Crystal & Space group & System & Method & Result & measured \\
\hline
WCo$_{3}$Si$_{8}$ & Cmmm & - & PET-OMat-S (machine-learned potential) & lowest ω$_{opt}$(Γ) (< 0 if imaginary) -158.4 1/cm & - \\
ZrTiN$_{2}$ & P4/mmm & -2.4% isotropic strain within the (001) plane & DFT-PBEsol & lowest ω$_{opt}$(Γ) (< 0 if imaginary) 234.3 1/cm & - \\
Ca$_{2}$LaTaN$_{4}$ & I$\bar{4}$m2 & - & PET-OMat-S (machine-learned potential) & lowest ω$_{opt}$(Γ) (< 0 if imaginary) -340.9 1/cm & - \\
AlBP2 & P-4m2 & - & DFT-PBEsol & lowest ω$_{opt}$(Γ) (< 0 if imaginary) 180.1 1/cm & - \\
ZrSn$_{3}$S$_{8}$ & R$\bar{3}$m & +1.5% isotropic strain within the (0001) plane & DFT-r2SCAN & lowest ω$_{opt}$(Γ) (< 0 if imaginary) 26.05 1/cm & - \\
hexagonal silver(I) oxide & - & +4.5% isotropic strain within the (0001) plane & DFT-r2SCAN & lowest ω$_{opt}$(Γ) (< 0 if imaginary) 132.6 1/cm & - \\
Zr$_{2}$Ta$_{3}$C$_{5}$ & R$\bar{3}$m & - & MACE-MPA-0 (machine-learned potential) & lowest ω$_{opt}$(Γ) (< 0 if imaginary) 83.21 1/cm & - \\
Sb$_{2}$SeTe$_{2}$ & - & nanosheet, uniaxial Δa/a$_{0}$ = +1%, with a the shortest lattice vector & MACE-MPA-0 (machine-learned potential) & lowest ω$_{opt}$(Γ) (< 0 if imaginary) 49.00 1/cm & - \\
AuInCo$_{4}$Se$_{8}$ & F$\bar{4}$3m & - & MACE-MPA-0 (machine-learned potential) & lowest ω$_{opt}$(Γ) (< 0 if imaginary) 48.04 1/cm & - \\
Tl2Cu2Cl3Br3 & Cm & - & PET-OMat-S (machine-learned potential) & lowest ω$_{opt}$(Γ) (< 0 if imaginary) -64.09 1/cm & - \\
FePtB & Ima2 & - & MACE-MPA-0 (machine-learned potential) & lowest ω$_{opt}$(Γ) (< 0 if imaginary) -110.6 1/cm & - \\
β-lithium aluminide & - & - & SevenNet-l3i5 (machine-learned potential) & lowest ω$_{opt}$(Γ) (< 0 if imaginary) 231.6 1/cm & - \\
zincblende boron phosphide & F$\bar{4}$3m & -3% isotropic strain within the (111) plane & DFT-PBEsol & lowest ω$_{opt}$(Γ) (< 0 if imaginary) 832.5 1/cm; average high-frequency dielectric constant 9.370; long-wavelength index of refraction (isotropic average) 3.061; Δn (n$_{e}$ − n$_{o}$) 0.056 & unstrained BP (F-43m): refractive index 3.3 (at 496 nm, 298 K, Brewster angle); unstrained BP (zinc-blende, F-43m): electronic permittivity 8.2 \\
MgCd$_{2}$Mn$_{3}$Te$_{6}$ & P4/mmm & - & MACE-MPA-0 (machine-learned potential) & lowest ω$_{opt}$(Γ) (< 0 if imaginary) 25.49 1/cm & - \\
Sr2TiNbO6 & P4/mmm & - & DFT-PBEsol & lowest ω$_{opt}$(Γ) (< 0 if imaginary) 98.95 1/cm & - \\
GaBP$_{2}$ & R3m & +0.8% isotropic strain within the (0001) plane & DFT-PBE & lowest ω$_{opt}$(Γ) (< 0 if imaginary) 129.3 1/cm & - \\
h-magnesia & - & ε_[0001] = +2.25%, uniaxial & DFT-PBE & lowest ω$_{opt}$(Γ) (< 0 if imaginary) 270.5 1/cm; average high-frequency dielectric constant 2.995 & unstrained MgO (NaCl type, Fm-3m): electronic permittivity 2.95 (infrared reflectivity oscillator fit) \\
KLuF4 & R-3m & - & PET-MAD-S 1.6 (machine-learned potential) & lowest ω$_{opt}$(Γ) (< 0 if imaginary) 84.66 1/cm & - \\
Cu2Al3 & P-3m1 & - & PET-OMat-S (machine-learned potential) & lowest ω$_{opt}$(Γ) (< 0 if imaginary) 118.0 1/cm & - \\
TlGaSeTe & P$\bar{6}$m2 & - & DFT (LDA) & lowest ω$_{opt}$(Γ) (< 0 if imaginary) 17.60 1/cm & - \\
Al$_{4}$HfNbC$_{5}$ & R3m & - & MACE-MPA-0 (machine-learned potential) & lowest ω$_{opt}$(Γ) (< 0 if imaginary) 91.51 1/cm & - \\
GaTe (gallium(II) telluride) & - & nanosheet & MACE-MPA-0+D3(BJ) (machine-learned potential) & lowest ω$_{opt}$(Γ) (< 0 if imaginary) 44.85 1/cm & - \\
defect chalcopyrite zinc aluminum selenide & - & ε_[001] = -2%, uniaxial & PET-OMat-S (machine-learned potential) & lowest ω$_{opt}$(Γ) (< 0 if imaginary) 79.58 1/cm & - \\
α-quartz GeO2 & P3221 & - & rigid-ion Morse (force field) & lowest ω$_{opt}$(Γ) (< 0 if imaginary) 102.7 1/cm & - \\
MoNiSiGe & Pmm2 & - & PET-OMat-S (machine-learned potential) & lowest ω$_{opt}$(Γ) (< 0 if imaginary) 31.42 1/cm & - \\
cubic sodium tantalum oxide & Pm$\bar{3}$m & - & PET-MAD-S 1.6 (machine-learned potential) & lowest ω$_{opt}$(Γ) (< 0 if imaginary) -71.55 1/cm & - \\
cubic inverse perovskite Ca$_{3}$GeO & - & - & MACE-MPA-0 (machine-learned potential) & lowest ω$_{opt}$(Γ) (< 0 if imaginary) 104.8 1/cm & - \\
hcp Ru & P63/mmc & +1% biaxial strain in the (0001) plane & DFT-PBEsol & lowest ω$_{opt}$(Γ) (< 0 if imaginary) 205.1 1/cm & - \\
Bi$_{2}$Te$_{2}$Se & R$\bar{3}$m & -3% isotropic strain within the (0001) plane & PBE+D3(BJ) & lowest ω$_{opt}$(Γ) (< 0 if imaginary) 40.85 1/cm & - \\
PbMg$_{3}$S$_{2}$Se$_{2}$ & Cmmm & - & DFT-PBEsol & lowest ω$_{opt}$(Γ) (< 0 if imaginary) 57.39 1/cm; average high-frequency dielectric constant 8.298; long-wavelength index of refraction (isotropic average) 2.881 & - \\
Pd$_{2}$Si (palladium silicide) & Pnma & - & SevenNet-0 (machine-learned potential) & lowest ω$_{opt}$(Γ) (< 0 if imaginary) 47.69 1/cm & - \\
CdZnAsBr & R3m & - & PET-MAD-S 1.6+D3(BJ) (machine-learned potential) & lowest ω$_{opt}$(Γ) (< 0 if imaginary) 34.81 1/cm & - \\